Calculated properties

Crystal & Symmetry & Case & Theory & Remark & Result \\
\hline
amorphous In-Ga-Zn oxide (In:Ga:Zn = 2:3:1) & - & Ga atom (bonded to 5 O; 3.75 Å from the defect) at interstitial H (charge -1; as H on metal; nearest metals Zn at 1.7 Å, Ga at 2.0 Å, In at 2.2 Å, In at 2.3 Å and Zn at 2.9 Å) & r²SCAN & not checked against measurements; a learned potential made the glass; usually not the lowest form at this charge; without the cell's charged background, about 0.2 eV higher per unit of positive charge; with the core hole its sign may differ & initial-state gallium 1s core-electron binding energy minus its mean value in the film without defects 0.18 eV; initial-state Ga 1s core-level shift (CLS) from the same atom's binding energy in the pristine structure -0.06 eV \\
Pt cluster of 3 atoms on β-Si$_3$N$_4$(10$\bar{1}$0) carrying 4.5 NH$_2$/nm² and 4.5 NH/nm² & - & lowest form found, unreacted with the surface & rev-vdW-DF2 & the same calculation in r2SCAN+rVV10 missed its lab check; may include a change of the surface itself & ΔE per atom relative to bulk metal 1.94 eV \\
Mo(CH$_3$NCH$_2$)* → Mo* + CH$_3$NCH$_2$* on the Si-terminated Mo$_3$Si(110) surface with 17.7 Si nm⁻² preadsorbed & - & 1.35 nm² cell & r2SCAN+rVV10//rev-vdW-DF2 & this method puts whole depositions too far uphill; the surface itself rearranges; an adsorbed state may be short-lived; the search may have missed a lower arrangement of the layer & reaction energy with each species adsorbed separately -0.20 eV \\
a free-standing (211) film of 5 cation layers cut from antipolar orthorhombic (Pbca) HfO2 & - & indexed on a 10.0 × 5.2 × 5.0 Å cell, with 4 × (O replaced by NH) on each face per 89 Å² cell & r2SCAN+rVV10 & not checked against measurements & interlayer relaxation between cation layers 1 and 2 relative to the bulk (numbered from the surface, averaged over both faces) -0.3 %; interlayer relaxation between cation layers 2 and 3 relative to the bulk (numbered from the surface, averaged over both faces) 0.2 % \\
4H-SiC & P6$_3$mc, No. 186 & carbon–fluorine defect pair (C$_{Si}$–F$_{C}$), 4H polytype, charge 0, spin 1/2, on the hexagonal site of Si and the quasi-cubic site of C, about Cs symmetry, nucleus: Si with 4 C at 1.88 to 1.90 Å, 2.64 Å from the atom with the most spin, mean of 2 alike & r2SCAN on HSE06 geometries & the isotropic part lacks core polarization & Si-29 contact hyperfine constant -63.7 MHz; anisotropic HF interaction constant b for ²⁹Si (defined by A∥ = a + 2b) -3.51 MHz \\
TaC & Fm$\bar{3}$m, No. 225 & He at a vacancy trap on the Ta sublattice, He next to 6 C & r2SCAN+rVV10 on rescaled r2SCAN geometries & not checked against measurements & interstitial He–vacancy binding energy without zero-point correction (positive = attractive) 5.02 eV; vacancy trap binding energy for the helium interstitial (attraction positive, r2SCAN ZPVE included) 5.05 eV \\
α-cristobalite SiO2(101) with 2.4 OSiMe3 and 2.4 OH per nm² & - & band of the rock of CH3 bonded to Si (mixed with the antisymmetric Si-C stretch of CH3 bonded to Si; the 3rd highest in wavenumber of 3 such; 2 modes per cell) at the reacting site after the step O-H* + SiMe3(NMe2) → O-SiMe3* + HNMe2, 1.6 nm² cell & GGA-PBEsol & not checked against measurements; one of several forms of this termination; the product may have lower forms; less sure, as it couples to atoms that were held; rough, from few k-points & sum of the two in-plane components of the infrared intensity per cell 31 km/mol \\
Al(CH$_3$CH(CH$_3$)O)(CH$_3$)$_2$ + HBr → Al(CH$_3$CH(CH$_3$)O)(CH$_3$)Br + CH$_4$ (gas phase) & - & - & PW6B95-D3(BJ)//ωB97X-D3(BJ) & - & H(products) − H(reactants) at 298 K -171.6 kJ/mol \\
MgO & - & nickel substitutional on magnesium (Ni$_{Mg}$), charge 0, spin 1, about Oh symmetry, nucleus: O with 5 Mg at 2.10 Å and 1 Ni at 2.11 Å, 2.11 Å from the atom with the most spin, mean of 6 alike & HSE & - & Fermi contact hyperfine coupling a$_{iso}$ of ¹⁷O -17.7 MHz; anisotropic part b of the ¹⁷O hyperfine interaction (A∥ = a$_{iso}$ + 2b) -4.83 MHz; ¹⁷O quadrupole coupling constant -1.61 MHz; asymmetry parameter η 0.00; integrated spin magnetization in the atom's Voronoi volume 0.043 electrons; site-projected net spin of s character (PAW sphere) 0.004 electrons \\
Ta$_2$AlC & P6$_3$/mmc, No. 194 & silver substitutional on aluminum (Ag$_{Al}$) & RPBE on r2SCAN geometries & not checked against measurements & solution energy of Ag relative to bulk Ag and bulk Al 1.11 eV \\
HCHO on Ru(0001) precovered with 1.3 ethylbenzene molecules per nm² & - & 1.59 nm² cell, PhEt: ethylbenzene & r2SCAN+rVV10//rev-vdW-DF2 & the same calculation in rev-vdW-DF2 missed its lab check on clean surfaces; the clean surface's cell may differ in width & coverage-induced change in adsorption energy from the clean surface (positive if weaker) -0.17 eV \\
H-terminated Ge(100)-(2×1) (one H per dimer atom) & - & O atom (in HO3; bonded to 2 O) of reacted O3 (turned into HO3 (with H from the slab, on Ge)), coverage 0.78 per nm² & PBEsol ΔSCF on r2SCAN+rVV10 geometries & not checked against measurements; other products may be lower; less sure, as electrons probably drifted into a level that the hole pulls down & core-level shift of O 1s with respect to the O bonded to 2 O in gaseous O$_3$ -8.53 eV \\
Ta at the Σ9 symmetric tilt grain boundary with [1$\bar{1}$0] tilt axis and (114) habit plane in fcc Rh & - & substituting for Rh on the boundary plane, one solute atom per 1.23 nm² & r²SCAN & this method missed its lab check & dopant or impurity segregation energy, bulk Rh substitutional site as zero (negative if trapped) -0.01 eV \\
hydrogen interstitial (H_i) in a-In-Ga-Sn-O with In:Ga:Sn = 4:1:1 & - & 155-atom sample no. 3, Fermi level at the conduction band minimum, against ½H2 & DD-PBE0 & a learned potential made the glass; not checked against measurements; includes a lasting rearrangement of the glass & lowest formation energy over all sites for a hydroxyl next to two trapped electrons at charge -1 -0.50 eV \\
the reactant complex of the gas-phase protolysis Ta((CH3)3CN)(N(CH3)2)3 + HCOOH → Ta((CH3)3CN)(N(CH3)2)2(HCOO) + HN(CH3)2 & - & singlet & ωB97X-D3(BJ) & - & entropy relative to the separated reactants at 298 K and 1 bar -158.4 J/(mol K); sum of Hirshfeld charges on the atoms of the first reactant 0.13 e \\
amorphous InGaZnO_x (In/Ga/Zn molar ratio 3/2/1) & - & 13 O atoms (those within 4 Å of the defect) at an O vacancy holding one H (charge -1; as H on metal; the missing O was bonded to 4 In; nearest metals In at 1.9 Å, In at 2.1 Å, In at 2.4 Å, In at 2.9 Å and Ga at 3.5 Å) & r²SCAN & not checked against measurements; a learned potential made the glass; it may ionize in a larger cell; metals trap two of the electrons, and in HSE06 such forms are almost never as stable as charge +1; without the cell's charged background, about 0.2 eV higher per unit of positive charge & average O 1s XPS binding-energy shift (initial-state approximation, referenced to the same atoms without the defect) -0.07 eV \\